Simulation summary

Calculations on a metal with a share of the trapped electrons at an O vacancy (charge 0) in In-Zn-O in the amorphous phase (In:Zn at. ratio 1:2) with r2SCAN (remark: such values missed their lab check; a learned potential made the glass; some sites may ionize in a larger cell; some sites aren't minima in HSE06; some sites include a lasting rearrangement of the glass) yield a mean absolute ⁶⁷Zn NQCC (C_Q) across 23 sites where that atom is Zn of 24.0 MHz, a min abs(C_Q) of ⁶⁷Zn over 23 sites where the atom is Zn of 6.2 MHz, a largest absolute ⁶⁷Zn quadrupole coupling constant C_Q among 23 sites occupied by Zn of 54.8 MHz, a spread (1 s.d.) in the absolute value of the nuclear quadrupole coupling constant C_Q of ⁶⁷Zn among 23 sites where the atom is zinc of 14.1 MHz, a site-averaged ⁶⁷Zn quadrupolar coupling magnitude abs(C_Q) over 3 sites bonded to 2 O of 41.2 MHz and a site-averaged ⁶⁷Zn quadrupolar coupling magnitude abs(C_Q) over 19 sites bonded to 3 O of 20.8 MHz.
With r2SCAN, we obtain for a metal with a share of the trapped electrons at an O vacancy holding one H (charge -1; with two electrons trapped on metals) in amorphous In-Ga-Zn-O (In:Ga:Zn = 2:1:1) (remark: such values missed their lab check; a learned potential made the glass; most sites may ionize in a larger cell; some sites aren't minima in HSE06; some sites include a lasting rearrangement of the glass; most sites are probably less stable than at charge +1) a mean absolute ⁶⁷Zn NQCC (C_Q) across 5 sites where that atom is Zn of 26.5 MHz, a min abs(C_Q) of ⁶⁷Zn over 5 sites where the atom is Zn of 17.2 MHz, a largest absolute ⁶⁷Zn quadrupole coupling constant C_Q among 5 sites occupied by Zn of 42.1 MHz, a spread (1 s.d.) in the absolute value of the nuclear quadrupole coupling constant C_Q of ⁶⁷Zn among 5 sites where the atom is zinc of 9.5 MHz, an absolute ⁷¹Ga C_Q (mean of 21 sites where that metal is Ga) of 21.1 MHz and a lower end of the range of unsigned ⁷¹Ga quadrupole couplings C_Q at 21 such gallium sites of 8.4 MHz.
Calculations on the nearest metal to an H on metal at an O vacancy holding one H (charge -1; with two electrons trapped on metals) in amorphous In-Ga-Zn-O (In:Ga:Zn = 4:1:1) with r2SCAN (remark: such values missed their lab check; a learned potential made the glass; most sites may ionize in a larger cell; some sites include a lasting rearrangement of the glass; most sites are probably less stable than at charge +1) yield a mean absolute ⁶⁷Zn NQCC (C_Q) across 6 sites where that atom is Zn of 23.2 MHz, a min abs(C_Q) of ⁶⁷Zn over 6 sites where the atom is Zn of 18.3 MHz, a largest absolute ⁶⁷Zn quadrupole coupling constant C_Q among 6 sites occupied by Zn of 32.3 MHz and a spread (1 s.d.) in the absolute value of the nuclear quadrupole coupling constant C_Q of ⁶⁷Zn among 6 sites where the atom is zinc of 5.3 MHz.
With HSE06 on r2SCAN geometries, we obtain for the nearest metal to an H on metal at an O vacancy holding one H (charge -1; with two electrons trapped on metals) in amorphous In-Ga-Zn-O (In:Ga:Zn = 1:2:1) (remark: such values missed their lab check; a learned potential made the glass; some sites may ionize in a larger cell; some sites include a lasting rearrangement of the glass; most sites are probably less stable than at charge +1) a mean absolute ⁶⁷Zn NQCC (C_Q) across 9 sites where that atom is Zn of 18.6 MHz, a min abs(C_Q) of ⁶⁷Zn over 9 sites where the atom is Zn of 7.8 MHz, a largest absolute ⁶⁷Zn quadrupole coupling constant C_Q among 9 sites occupied by Zn of 28.6 MHz, a spread (1 s.d.) in the absolute value of the nuclear quadrupole coupling constant C_Q of ⁶⁷Zn among 9 sites where the atom is zinc of 6.7 MHz, a mean ⁶⁷Zn abs(C_Q), 5 sites bonded to 3 O and 1 H of 19.2 MHz and a mean ⁶⁷Zn abs(C_Q), 4 sites bonded to 4 O and 1 H of 17.7 MHz.